DFT results

Formula; Symmetry; System; Method; Remark; Result
adsorbed NH3 on a hydroxylated rutile SnO2(110) slab with 4.7 terminal OH and 4.7 bridging OH per square nanometre; -; coverage 0.78 per nm², reacted: NH4 (with H from the surface, unbound); r2SCAN+rVV10; "not checked against measurements; depends on the slab's thickness; other products may be lower"; ΔE_ads, reactive, from the gas phase (exothermic < 0) -0.68 eV
Ga-doped polar orthorhombic Hf0.5Zr0.5O2 (Pca2₁) with Ga on 6.25% of cation sites and charge-compensating vacancies on 1.56% of O sites; -; stress-free, one quasi-random Hf15Zr15Ga2O63 cell, single domain, axis 1 the long one and 3 along the polarization as counted from fluorite; hybrid DFT (HSE06); not checked against measurements; "e33 piezoelectric coefficient -1.14 C m⁻²; e31 piezoelectric coefficient -1.91 C m⁻²; e32 piezoelectric coefficient -1.54 C m⁻²; e15 piezoelectric coefficient -0.33 C m⁻²; e24 piezoelectric coefficient 0.78 C m⁻²"
C2H2_ad → 2 CH_ad on Al/Sc-terminated Al3Sc(111); -; -; harmonic transition-state theory on optB88-vdW//rev-vdW-DF2; the same calculation in rev-vdW-DF2 missed its lab check on barriers; "log10(kf/s⁻¹) at 200 °C 3.1; log10(kf/s⁻¹) at 300 °C 4.9; log10(kf/s⁻¹) at 400 °C 6.1; log10 of the backward rate constant in site⁻¹ s⁻¹ at 300 °C and unit coverages 6.7; reactive sticking coefficient at 300 °C (log10) 0.0"
gas-phase reaction WF6 + HOSiH2OSiH2OH → W(OSiH2OSiH2OH)F5 + HF; -; "path: proton relay through the neighboring OH; second reactant: a molecular model of a pair of neighbouring silanols; surface modeled: silica"; ωB97M-V//ωB97X-D3(BJ); -; "Eckart tunneling correction factor for the highest transition state at 100 °C 1.1; Eckart tunneling correction factor for the highest transition state at 200 °C 1; Eckart tunneling correction factor for the highest transition state at 300 °C 1; Eckart tunneling correction factor for the highest transition state at 400 °C 1"
VN; P-6m2; diffusion of interstitial H, no tunneling, in the fastest direction, along [001]; r2SCAN + harmonic transition-state theory; not checked against measurements; "base-10 logarithm of the diffusivity D (m²/s) at 100 °C -17.1; base-10 logarithm of the diffusivity D (m²/s) at 400 °C -11.8; base-10 logarithm of the diffusivity D (m²/s) at 800 °C -9.4; apparent activation energy of the diffusion coefficient at 400 °C 0.88 eV; log10 of the diffusion pre-exponential factor D0 (m²/s) at 400 °C -5.2"
bare TiN(100); -; HfCl4 adsorbed, 1.16 nm² cell; r2SCAN+rVV10; not checked against measurements; molecular adsorption energy (negative if bound) -3.68 eV
substrate-free HfO2 film 3 cation layers thick, cut parallel to the (100) plane of the tetragonal P42/nmc crystal; -; indexed on a 3.6 × 3.6 × 5.2 Å cell, bare; r2SCAN+rVV10; "not checked against measurements; the film left that phase as it relaxed, and what it became depends on the search"; "excess stress per surface in the direction of the 5.16 Å cell edge (positive values tensile) 0.48 N/m; surface excess stress per side of the slab, at right angles to the 5.16 Å cell axis (negative if compressive) 3.94 N/m; unsigned excess shear stress τ per film face along the cell's 5.16 Å side 0.02 N/m"
a-InGaO (In:Ga = 3:1); -; "In atom (neighbours O at 2.11, 2.13, 2.24, 2.43, 2.63 and 2.63 Å; nearest metal Ga at 2.96 Å; 1.92 Å from the defect) with the most spin in its sphere at an O vacancy (charge +1; the missing O was bonded to 3 In and 1 Ga; nearest metals Ga at 1.7 Å, In at 1.9 Å, In at 2.4 Å, In at 3.2 Å and Ga at 3.4 Å)"; DFT (r2SCAN); "a learned potential made the glass; it may ionize in a larger cell; this form is never the stable one in HSE06"; "s contribution to the local spin moment in the PAW sphere 0.090 electrons; spin-up minus spin-down p occupancy of the atom's PAW sphere 0.056 electrons; l = 2 spin population in the atom's PAW augmentation sphere 0.005 electrons"
gaseous CuMe2⁻; -; singlet, anion of: dimethylcopper; ωB97X-D3(BJ); -; zero point energy (ZPE) 1.832 eV
a (001) superlattice of perovskite SrTiO3 and BaTiO3; -; 3 and 1 cation planes in turn, stress-free; HSE06 on r2SCAN+rVV10 geometries; not checked against measurements; ΔEf w.r.t. 0.75 SrTiO3 + 0.25 BaTiO3 (both perovskite) 14.6 meV per formula unit
film of SiO2 on (001) Si0.5Ge0.5 fully strained to Si; -; "Si atom (bonded to 3 O at 1.64 Å and 1 Ge at 2.46 Å; 1.4 Å into the amorphous SiO2 from the interface) in a stack"; HSE06 ΔSCF; "atoms' shifts narrowly missed their lab check; one small model of the interface; the alloy is an ordered stand-in; the frozen core made Si's shifts 12% too large in test molecules; includes this model's interface dipole"; ΔBE(Si 2p) vs. the Si0.5Ge0.5 interior mean 3.09 eV
Al3Ta; I4/mmm; native Ta interstitial, D022 structure; LAK + defect scattering theory; "not checked against measurements; only the initial slope, as a whole at.% may add far less; may not be converged with the cell's size; a host atom left its site as it relaxed; spin-orbit coupling would change it"; average residual resistivity per at.% over crystal directions, dilute limit 155 μΩ cm per at.%
Ir; -; -; r2SCAN with spin–orbit coupling; not checked against measurements; "areal ballistic conductance for transport normal to the (001) plane 1.91 ×10¹⁵ S/m²; areal ballistic conductance for transport normal to the (110) plane 1.91 ×10¹⁵ S/m²; areal ballistic conductance for transport normal to the (111) plane 1.79 ×10¹⁵ S/m²; ballistic conductance per area, mean over all planes 1.90 ×10¹⁵ S/m²"
InP (F-43m) with Se on 6.25% of the P sites (1.2×10²¹ cm⁻³); -; periodic array of neutral dopants, at the undoped r2SCAN+rVV10 lattice, no spin-orbit coupling; LAK on r2SCAN geometries; not checked against measurements; "band velocity at the Fermi surface normalized to the undoped band's (corrected for the dopant array's band folding) 1.01; fraction of spectral weight remaining in the unfolded band at the Fermi surface (FS) 83 %; Se character of the band at the Fermi surface 5.2 %; band weight on replaced host atom (undoped, at FS) 2.6 %"
GaP; -; P vacancy, charge -2, spin 1/2, about C2 symmetry, nucleus: Ga with 3 P at 2.39 to 2.58 Å and 1 Ga at 2.73 Å, 3.25 Å from the atom with the most spin, mean of 2 alike; PBEsol on HSE06 geometries; this charge is never the stable one; ∫(ρ↑ − ρ↓) dV over the atom's Voronoi cell 0.062 electrons
a-InGaZnO4 (cooling rate 270 K/ps); -; "Ga atom (neighbours O at 1.84, 1.86 and 1.87 Å; H at 1.59 Å; nearest metal Zn at 2.93 Å; 1.59 Å from the defect) at an O vacancy holding one H (charge -1; as H on metal; the missing O was bonded to 2 In, 1 Ga and 1 Zn; nearest metals Ga at 1.8 Å, Zn at 1.9 Å, In at 2.3 Å, In at 3.5 Å and In at 3.6 Å)"; LAK on r2SCAN geometries; "such values missed their lab check; a learned potential made the glass; metals trap two of the electrons, and in HSE06 such forms are almost never as stable as charge +1; includes a lasting rearrangement of the glass"; "⁷¹Ga quadrupolar coupling constant C_Q 18.2 MHz; η (EFG) 0.87"
a-SiO2 terminated by OH at an areal density of 4.1 nm⁻²; -; "band of the Si-O stretch of OH bonded to Si (mixed with the motion of the slab's own bonds; one mode per cell) at the reacting site after the step O-H* + SiMe3Cl → O-SiMe2Cl* + CH4, 1.5 nm² cell"; r2SCAN+rVV10; "one small patch, and a learned potential made the glass; the product may have lower forms"; "bond length averaged over the stretching bonds 1.630 angstrom; interatomic force constant along the bond axis, from the Cartesian Hessian 25.8 eV/Å²"
hydroxylated β-Ga2O3(010), with 5.8 terminal OH and 5.8 bridging OH per nm²; -; "reaction O-GaMe2* + H2O → O-GaMe(OH)* + CH4 (co-reactant's ligand exchange; following O-H* + GaMe3 → O-GaMe2* + CH4; the grafted Ga is bonded to one O and one OH of the surface), 1.37 nm² cell"; ωB97M-V//r2SCAN+rVV10; not checked against measurements; "ΔE_ads before reaction (negative if bound) -0.85 eV; energy of reaction between isolated reactants and isolated products -1.00 eV; E(separated products, best site found) − E(separated reactants) -1.72 eV; reaction energy from separated reactants to adsorbed products, before desorption -1.14 eV; E_des of the gaseous product 0.14 eV"
amorphous In-Ga-Zn oxide (In:Ga:Zn = 1:1:2); -; Zn atom (bonded to 5 O at 1.98 to 2.12 Å), defect-free, quenched sample 6; r2SCAN with semicore states; "such values missed their lab check; a learned potential made the glass"; electric quadrupole interaction constant C_Q(⁶⁷Zn) 24.4 MHz
rutile TiO2 supercell (8 formula units) with 1 Y and 1 V substituting for Ti atoms; -; lowest arrangement found, stress-free, space group Cm, the ideal rutile cell's axes a ≤ b, single domain at 0 K and fixed strain; r2SCAN+rVV10 with PBEsol's Born charges and ε∞; "this method missed its lab check; functionals give different forms of the rutile cell; the cell is polar, so this may be a frozen ferroelectric's response; undoped rutile TiO2 comes out much too soft"; "avg. static dielectric constant κ 62.7; static εr (E ∥ a) 56.0; static κ along the b axis 56.0; total (ionic + electronic) dielectric constant in the c direction 76.0"
a-TiO2 with an OH site density of 4.1 sites/nm²; -; "reaction O-H* + HfCl4 → O-HfCl3* + HCl at a full inhibitor layer of trimethoxy(propyl)silane (bound by Si(nPr)(OMe)3 + H* → SiC5H13O2* + CH4O; 2.0 per nm²), less one molecule per cell,, 1.46 nm² cell"; r2SCAN+rVV10; "an unconfirmed saddle; one patch of a glass that a learned potential made"; "H–Cl distance between the reacting atoms in the transition state 1.44 angstrom; Hf–O distance between the reacting atoms in the transition state 2.20 angstrom; O–H distance between the reacting atoms in the transition state 1.39 angstrom; Hf–Cl distance between the reacting atoms in the transition state 4.06 angstrom"
SiH2Cl surface species on a NbSi2(10-12) slab with silicon termination; -; -; rev-vdW-DF2; this method missed its lab check; formation energy relative to SiH4(g), HCl(g) and H2(g) -1.79 eV
gaseous PCl2Br; -; name: bromodichlorophosphine; CCSD(T)//ωB97X-D3(BJ); -; vertical IP 10.23 eV
interstitial B in a stack of orthorhombic Hf0.5Zr0.5O2 between TiN(111) electrodes with 5.6 more O per nm²; -; 1.6 Å from the electrode's outer plane at interface 1, 6.3×10¹³ per cm²; DFT (PBEsol); "one site in one model; the defect moves or rebonds away from this site; another form of the defect shifts it differently; the oxide holds a little charge at the Fermi level; only its sign was checked against measurements"; ΔSBH for electrons (positive = increase in effective work function) 0.10 eV